Calculated properties

crystal	space group	functional	result
Ti3Rh6Fe2Ir	C2/m	r2SCAN meta-GGA	DOS within ~0.4 eV of E_F 0.678 states/eV per atom; degree of spin polarisation around E_F -19.51 %; max. atomic spin moment m_s 3.357 Bohr magnetons
hexagonal LiAl2B6	#191	PET-OMAD-S (machine-learned potential)	K_0 176 GPa